DFT results

r2SCAN+U run on Sr7Co16PdO32 (Pm) finished: formation energy = -1.65 eV/atom
r2SCAN+rVV10 run on hexagonal Ti4Au3TlC2 (P-6m2, No. 187) finished: theoretical bandgap = 0.00 eV
r2SCAN run on tetragonal MnPd12Bi3 (P4/mmm, No. 123) finished: theoretical bandgap = 0.00 eV
r2SCAN run on monoclinic Ga(OH)2Cl (Cc, No. 9) finished: V/N = 11.9 Å³/atom
r2SCAN run on rhombohedral YAgO2(01-12) (R-3m, No. 166) (remark: perhaps lowered by a distortion) finished: surface energy γ = 0.61 J/m²
r2SCAN run on GdTiTaO6 (Pnc2) finished: V/N = 12.0 Å³/atom
r2SCAN run on Nb10Co2Pt3 (Pnnm), neutral Co vacancy, Co-rich finished: E_f = 2.81 eV
r2SCANh run on cubic NaBa23W7TcO48 (F-43m, No. 216) finished: theoretical energy gap including spin-orbit interaction = 2.51 eV, density = 6.52 g/cm3, energy relative to competing phases = 90 meV atom⁻¹
HSE06+D3 run on triclinic AuRe8Te8Se8Cl31 (P1, No. 1) finished: theoretical energy gap including spin-orbit interaction = 2.63 eV, density = 5.01 g/cm3, energy relative to competing phases = 19 meV atom⁻¹
r2SCAN run on tetragonal Ni34Zn12N11 (P4/mmm, No. 123) finished: bulk modulus B0 = 199 GPa
r2SCAN run on CoNi7 (P21/m) finished: maximum magnetic moment on an individual atom = 2.05 Bohr magnetons, saturation magnetization = 0.96 T, magnitude of the spin polarization at the Fermi level = 75 %, min(E_non-FM) − EFM = 21 meV per magnetic atom
r2SCAN run on orthorhombic Tb8CrTe13Cl(001) (Cmc2_1, No. 36) finished: adsorption energy of intact NH3 (r²SCAN) = -1.10 eV
r2SCAN run on AgMgZnF5 (C2/c) finished: V/N = 13.2 Å³/atom
r2SCAN+rVV10 run on monoclinic NaCdIn2(PO4)3 (C2/c, No. 15) finished: shear elastic modulus = 44 GPa, elastic modulus = 113 GPa
r2SCAN run on ZrGa2Ge (Amm2) finished: net magnetic moment μ = 0.00 μ_B/atom
r2SCAN run on rhombohedral Ce6NbO12 (R-3, No. 148) (remark: the magnetic order is undecided) finished: net magnetic moment μ = 0.26 μ_B/atom